First-principles data

crystal  space group  method  result
oP10-chromium tetraboride  -  MACE-MPA-0 (machine-learned potential)  shear modulus (Hill average) 233.1 GPa; Young's modulus (Hill average) 565.2 GPa; Poisson's ratio (Hill average) 0.212; longitudinal speed of sound in a polycrystal 12.28 km/s; transverse speed of sound in a polycrystal 7.420 km/s; elastic Debye temperature 1249 K
MnCuO2  I4122  SevenNet-l3i5 (machine-learned potential)  shear modulus (Hill average) 20.02 GPa; Young's modulus (Hill average) 57.08 GPa; highest zone-centre vibration of the computed cell 461.7 cm⁻¹; Poisson's ratio (Hill average) 0.426